Calculated properties

compound  space group  functional  remark  computed E_gap [eV]
DyAlCO  #186  DFT-HSE06  4f levels left out  2.1